Calculated properties

When Ac2HgO4 (C2/m) is calculated with r2SCAN, the splitting of the top two valence bands is 0.01 eV.
We ran r2SCAN on K3Ag2PdF9 (P-3m1) and found that its splitting of the top two valence bands is 0.00 eV.
When triclinic C7H13ClN2O (P-1) is calculated with r2SCAN+rVV10, the splitting of the top two valence bands is 0.36 eV.
When orthorhombic AsBaLaO (Pmc21) is calculated with r2SCAN+rVV10, the splitting of the top two valence bands is 0.29 eV.
When C-type praseodymium sesquioxide is calculated with r2SCAN, the splitting of the top two valence bands is 0.00 eV.
When monoclinic ordered AuInSe1.5S0.5 (C2) is calculated with r2SCAN+rVV10, the splitting of the top two valence bands is 0.11 eV.
We ran r2SCAN+rVV10 on triclinic C14H12N2O4 (P-1) and found that its splitting of the top two valence bands is 0.08 eV.
When monoclinic Ga2SSeTe (Cc) is calculated with r2SCAN+rVV10, the splitting of the top two valence bands is 0.02 eV.
When monoclinic Be2K2MgSe4 (C2/m) is calculated with r2SCAN, the splitting of the top two valence bands is 0.07 eV.
When orthorhombic Cl5Na2Tl (Cmcm) is calculated with r2SCAN+rVV10, the splitting of the top two valence bands is 0.33 eV.
When tetragonal Ba2CdF2Te2 (P-4m2) is calculated with r2SCAN+rVV10, the splitting of the top two valence bands is 0.00 eV.
When C12H12BrP (C2/m) is calculated with r2SCAN+rVV10, the splitting of the top two valence bands is 0.01 eV.